compound	system	theory	remark	average Ca bond length [Å]	shortest Ca bond length [Å]	CN_eff(Ca)	maximum Ca displacement from the ideal position [Å]	average K bond length [Å]	shortest K bond length [Å]
perovskite CaTiO3 with 4 K for Ca and 4 Ta for Ti in 8 formula units	one quasi-random cell, stress-free, space group P1	r²SCAN+rVV10	not checked against measurements	2.567	2.400	8.9	0.25	2.764	2.573